crystal, system, theory, remark, result
"silicon (001) (clean, 2x1 reconstruction)", "band of the antisymmetric Si-H stretch of SiH3 bonded to Si (2 modes per cell) at the reacting site after the step SiH4(g) → SiH3* + H* (at the two atoms of one dimer (bare Si and bare Si)), 2.4 nm² supercell", r2SCAN+rVV10, the product may have lower forms, harmonic vibrational frequency of the band's lowest mode 2207 cm⁻¹; maximum harmonic wavenumber among the band's modes 2220 cm⁻¹; harmonic infrared absorption frequency for surface-normal polarisation 2220 cm⁻¹; harmonic wavenumber for an electric field parallel to the surface 2210 cm⁻¹
amorphous SiO2 surface model (OH coverage = 4.1 nm⁻²), "band of the Hf-N stretch of N bonded to two C and Hf (mixed with the skeletal bend at N bonded to two C and Hf; the lower in wavenumber of 2 such; 2 modes per cell) at the reacting site before the step O-H* + O-Hf(NEtMe)3* → (O)2Hf(NEtMe)2* + HNEtMe (earlier: Hf(NEtMe)4 binds at O-H and loses NEtMe as HNEtMe), 1.5 nm² supercell", r2SCAN+rVV10, "such values missed their lab check in r2SCAN+rVV10; one small patch, and a learned potential made the glass", harmonic vibrational frequency of the band's lowest mode 513 cm⁻¹; maximum harmonic wavenumber among the band's modes 524 cm⁻¹